{"compound": "GaEt3 adsorbed on Si0.5Ge0.5(100)-(2×1), with one Cl on each dimer atom", "system": "coverage 0.82 per nm², intact", "method": "ωB97M-V//r²SCAN+rVV10", "remark": "not checked against measurements; one random arrangement of the alloy; at best metastable, as a reacted form is lower in r2SCAN+rVV10", "binding energy to the surface (negative if bound) [eV]": -0.62}
{"compound": "Al(CH₃)BrCl/Al₃Sc(111) with mixed Al/Sc termination", "method": "rev-vdW-DF2", "remark": "this method missed its lab check; some starts fell apart, so it may be short-lived", "ΔE_ads (negative for stable adsorption) [eV]": -1.86, "ΔE_form, energy zero set by solid Al and HBr, CH₄, HCl and H₂ gases [eV]": -3.38}
{"compound": "SiHI₃ adspecies on the Si termination of NiSi₂(111)", "method": "RPBE//rev-vdW-DF2", "remark": "the same calculation in rev-vdW-DF2 missed its lab check", "ΔE_ads (negative for stable adsorption) [eV]": 0.34, "E_form (ref. HI(g), SiH₄(g), H₂(g)) [eV]": -1.47}
{"compound": "pyridine adsorbed on hydroxylated monoclinic HfO2(001), with 7.6 bridging OH per nm²", "system": "coverage 0.95 per nm², intact", "method": "RPA@PBEsol//r²SCAN+rVV10", "remark": "not checked against measurements", "binding energy to the surface (negative if bound) [eV]": -0.96}
{"compound": "N,N'-diisopropyl-N'',N''-dimethylguanidine adsorbed on α-cristobalite SiO2(101) with 4.9 single silanols per nm²", "system": "coverage 0.61 per nm², intact", "method": "rev-vdW-DF2//r²SCAN+rVV10", "remark": "the same calculation in r2SCAN+rVV10 missed its lab check; at best metastable, as a reacted form is lower in r2SCAN+rVV10", "binding energy to the surface (negative if bound) [eV]": -1.16}
{"compound": "CH₃NH₂ adsorbed on Si-terminated IrSi(011) (axes b < a < c)", "method": "r²SCAN+rVV10//rev-vdW-DF2", "remark": "the same calculation in rev-vdW-DF2 missed its lab check", "ΔE_ads (negative for stable adsorption) [eV]": -1.82, "E_form (ref. CH₄(g), NH₃(g), H₂(g)) [eV]": -0.67}
{"compound": "Hf(NMe2)4 adsorbed on hydroxylated monoclinic ZrO2(-111), with 4.5 bridging OH per nm²", "system": "coverage 0.75 per nm², intact", "method": "HSE06-D3//r²SCAN+rVV10", "remark": "not checked against measurements; a bond of the surface opens", "binding energy to the surface (negative if bound) [eV]": -3.18}
{"compound": "(2,4-dimethylpentadienyl)(ethylcyclopentadienyl)ruthenium adsorbed on hydroxylated α-Al2O3(0001), with 15.3 bridging OH per nm²", "system": "coverage 0.73 per nm², intact", "method": "HSE06-D3//r²SCAN+rVV10", "remark": "not checked against measurements", "binding energy to the surface (negative if bound) [eV]": -1.17}
{"compound": "TiCl3 adsorbed on N/Ti-terminated TiN(100)", "method": "rev-vdW-DF2", "remark": "this method missed its lab check", "ΔE_ads (negative for stable adsorption) [eV]": -3.32, "formation energy w.r.t. Ti(s) + HCl(g) + H₂(g) [eV]": -6.00}
{"compound": "SiMe2(NMe2)2 adsorbed on bare rutile TiO2(110)", "system": "coverage 0.87 per nm², intact", "method": "ωB97M-V//r²SCAN+rVV10", "remark": "not checked against measurements; depends on the slab's thickness", "binding energy to the surface (negative if bound) [eV]": -1.60}
{"compound": "Mo(N(CH3)2)4 adsorbed on Mo(110) precovered with 4.6 O per nm²", "system": "1.75 nm² cell", "method": "optB88-vdW//rev-vdW-DF2", "remark": "the same calculation in rev-vdW-DF2 missed its lab check on clean surfaces", "ΔE_ads (negative for stable adsorption) [eV]": -3.59}
{"compound": "CH3CH(CH3)OH adsorbed on Ir(111)", "method": "r²SCAN+rVV10//rev-vdW-DF2", "remark": "the same calculation in rev-vdW-DF2 missed its lab check", "ΔE_ads (negative for stable adsorption) [eV]": -1.09, "E_form (ref. CH₄(g), H₂O(g), H₂(g)) [eV]": 1.29}
{"compound": "GaEt3 adsorbed on hydroxylated bixbyite Y2O3(111), with 3.1 bridging OH per nm²", "system": "coverage 0.52 per nm², intact", "method": "rev-vdW-DF2//r²SCAN+rVV10", "remark": "not checked against measurements", "binding energy to the surface (negative if bound) [eV]": -1.69}
{"compound": "CH₄ adspecies on the Si termination of CoSi₂(111)", "method": "RPBE//rev-vdW-DF2", "remark": "the same calculation in rev-vdW-DF2 missed its lab check", "ΔE_ads (negative for stable adsorption) [eV]": 0.05}
{"compound": "CoCp2 adsorbed on a free sheet of graphene", "system": "coverage 0.77 per nm², intact", "method": "rev-vdW-DF2//r²SCAN+rVV10", "remark": "not checked against measurements", "binding energy to the surface (negative if bound) [eV]": -0.62}
{"compound": "Al(CH3CH(CH2)CH3)2(CH3) adsorbed on Al-terminated Al3Ti(110)", "method": "optB88-vdW//rev-vdW-DF2", "remark": "the same calculation in rev-vdW-DF2 missed its lab check; some starts fell apart, so it may be short-lived", "ΔE_ads (negative for stable adsorption) [eV]": -1.10, "formation energy w.r.t. Al(s) + CH₄(g) + H₂(g) [eV]": 4.58}
{"compound": "SiF₄/cubic TaN(100) adsorption system (bare surface, distorted)", "system": "coverage 0.65 per nm², intact", "method": "r²SCAN+rVV10 in VASP", "remark": "this method missed its lab check; may be in another magnetic state; partly dissociated, with a bond stretched by over 18%; the thin slab distorts; the surface is metastable, as it has a lower form", "binding energy to the surface (negative if bound) [eV]": -2.07}
{"compound": "C₂H₂ on I-precovered Rh(111) (4.0 I/nm²)", "system": "1.01 nm² cell", "method": "RPBE//rev-vdW-DF2", "remark": "the same calculation in rev-vdW-DF2 missed its lab check on clean surfaces", "ΔE_ads (negative for stable adsorption) [eV]": -1.36, "shift in adsorption energy vs. the clean surface (positive if weaker) [eV]": 0.74}
{"compound": "adsorbed CH₃CH(CH₃)CH₃ on Ru(101̄5)", "method": "RPBE//rev-vdW-DF2", "remark": "the same calculation in rev-vdW-DF2 missed its lab check", "ΔE_ads (negative for stable adsorption) [eV]": 0.19, "ΔE_form (ref. CH₄(g) and H₂(g)) [eV]": 2.55}
{"compound": "SiH3(NMe2) adsorbed on bare hexagonal La2O3(0001)", "system": "coverage 0.83 per nm², intact", "method": "r²SCAN+rVV10", "remark": "not checked against measurements", "binding energy to the surface (negative if bound) [eV]": -1.28}
{"compound": "HCHO/CoSi(100) with mixed Co/Si termination", "method": "RPBE//rev-vdW-DF2", "remark": "the same calculation in rev-vdW-DF2 missed its lab check", "ΔE_ads (negative for stable adsorption) [eV]": -0.81, "E_form (ref. CH₄(g), H₂O(g), H₂(g)) [eV]": 1.56}
{"compound": "SiHI3 adsorbed on Si-terminated C49-TiSi2(021) (axes a < c < b)", "method": "rev-vdW-DF2", "remark": "this method missed its lab check", "ΔE_ads (negative for stable adsorption) [eV]": -0.66, "E_form (ref. HI(g), SiH₄(g), H₂(g)) [eV]": -2.67}
{"compound": "H₂O on 1L h-BN, free-standing", "system": "coverage 0.74 per nm², intact", "method": "ωB97M-V//r²SCAN+rVV10", "remark": "not checked against measurements", "binding energy to the surface (negative if bound) [eV]": -0.14}
{"compound": "tBuCOOH adsorbed on bare Cu(111)", "system": "coverage 1.14 per nm², intact", "method": "rev-vdW-DF2", "remark": "the same calculation in r2SCAN+rVV10 missed its lab check", "binding energy to the surface (negative if bound) [eV]": -0.62}